Computed values

According to HSE, TaCuNi [P6_3/mmc] has a ΔEf of -0.01 eV/atom.
At the GGA-PBEsol level, Hf2TiN2 [R-3m] shows a cell volume per atom of 12.8 Å³/atom.